First-principles data

ωB97M-V//ωB97X-D3(BJ) gives gas-phase dissociative attachment (e + V(OH) → OH + V⁻) (remark: not checked against measurements) a 0 K thermochemical limit for the reaction of 3.84 eV.
B2GP-PLYP-D3(BJ)//ωB97X-D3(BJ) gives the gas-phase dissociative ionization e⁻ + CH2=CMeCOOMe → CH3OCO⁺ + CH3CCH2 + 2 e⁻ (parent molecule: methyl methacrylate) (remark: this method's mean absolute error is over its lab check's limit) a 0 K thermochemical limit for the reaction of 11.59 eV.
r2SCAN-D4//ωB97X-D3(BJ) gives the gas-phase dissociative electron attachment e⁻ + InMe(nBu) → In(nBu)⁻ + CH3 (remark: not checked against measurements) a 0 K thermochemical limit for the reaction of 0.74 eV.
CCSD(T)//ωB97X-D3(BJ) gives dissociative electron attachment to gas-phase CHClBrI yielding CHClI⁻ + Br (remark: not checked against measurements) a 0 K thermochemical limit for the reaction of 0.79 eV.
B2GP-PLYP-D3(BJ)//ωB97X-D3(BJ) gives the gas-phase dissociative electron attachment e⁻ + GeCl2(NMe2)2 → GeCl(NMe2)2 + Cl⁻ (remark: not checked against measurements) a 0 K thermochemical limit for the reaction of 0.54 eV.
B2GP-PLYP-D3(BJ)//ωB97X-D3(BJ) gives the gas-phase dissociative ionization e⁻ + dmp → (CH3)2NCH2CH2 + CH2⁺ + 2 e⁻ (parent molecule: 3-dimethylaminopropyl radical) (remark: not checked against measurements) a 0 K thermochemical limit for the reaction of 14.39 eV.
PBE0-D3(BJ)//ωB97X-D3(BJ) gives the gas-phase dissociative ionization e⁻ + IO2 → IO + O⁺ + 2 e⁻ (remark: not checked against measurements) a 0 K thermochemical limit for the reaction of 16.16 eV.
r2SCAN-D4//ωB97X-D3(BJ) predicts that the gas-phase dissociative ionization e⁻ + SbMe2(SMe) → SbMe(SMe) + CH3⁺ + 2 e⁻ (remark: not checked against measurements) has a 0 K thermochemical limit for the reaction of 12.32 eV.
ωB97M-V//ωB97X-D3(BJ) gives the gas-phase ion-pair formation e⁻ + SnH(NMe2) → SnH⁺ + NMe2⁻ + e⁻ (remark: not checked against measurements) a 0 K thermochemical limit for the reaction of 9.45 eV.
PBE0-D3(BJ)//ωB97X-D3(BJ) gives the gas-phase dissociative ionization e⁻ + SnCl3(dmae) → SnCl2(dmae) + Cl⁺ + 2 e⁻ (dmae: 2-dimethylaminoethoxo) (remark: not checked against measurements) a 0 K thermochemical limit for the reaction of 16.50 eV.
r2SCAN-D4//ωB97X-D3(BJ) predicts that the gas-phase dissociative electron attachment e⁻ + CFClI → CClI⁻ + F (remark: not checked against measurements) has a 0 K thermochemical limit for the reaction of 2.32 eV.
ωB97M-V//ωB97X-D3(BJ) gives the gas-phase dissociative electron attachment e⁻ + GeMe3F → GeMe3 + F⁻ (remark: not checked against measurements) a 0 K thermochemical limit for the reaction of 2.43 eV.
B2GP-PLYP-D3(BJ)//ωB97X-D3(BJ) predicts that the gas-phase dissociative ionization e⁻ + BMeCl2 → BCl2⁺ + CH3 + 2 e⁻ (remark: not checked against measurements) has a 0 K thermochemical limit for the reaction of 11.74 eV.
ωB97M-V//ωB97X-D3(BJ) gives the gas-phase dissociative electron attachment e⁻ + RuH2(PF3)2 → RuH(PF3)2 + H⁻ (remark: not checked against measurements) a 0 K thermochemical limit for the reaction of 2.24 eV.
B2GP-PLYP-D3(BJ)//ωB97X-D3(BJ) predicts that the fragmentation of an isolated GaH2(NH2) molecule into GaH2⁻ and NH2 upon electron attachment (remark: not checked against measurements) has a 0 K thermochemical limit for the reaction of 2.92 eV.
B2GP-PLYP-D3(BJ)//ωB97X-D3(BJ) predicts that dissociative electron attachment to gas-phase GaFBr2 yielding Br⁻ and GaFBr (remark: not checked against measurements) has a 0 K thermochemical limit for the reaction of 0.29 eV.